## LiInP₂O₇ (lithium indium diphosphate) in P2₁, #4
DFT (r2SCAN) results
index of refraction (polarization at polar angle 16° from z, azimuth 0° from x): 1.602
index of refraction for b-polarized light: 1.611
index of refraction (polarization at polar angle 74° from z, azimuth 180° from x): 1.619

## ScTiTaO₆ in P4₂nm, #102
DFT (r2SCAN) results
refractive index for light polarized perpendicular to the c axis: 2.303
nc: 2.434